According to HISS, MoIrSi (Imma) (on the lattice of MoIrAl) has a density of electronic states g(E) within roughly 0.2 eV on either side of the Fermi level of 0.419 states/eV per atom.